Computed values

Crystal, Case, Theory, Length of the shortest bond between central Nb and ligand F [Å], Maximum Nb–F distance (central atom to ligand) [Å], Nb–N separation [Å], Minimum bond angle θ(F–Nb–F) [deg], Largest F–Nb–F bond angle [deg], Smallest F–Nb–N valence angle [deg]
gaseous NbF5(py)⁻, "doublet, anion of: pentafluoro(pyridine)niobium", ωB97X-D3(BJ), 1.922, 2.009, 2.337, 89, 173, 80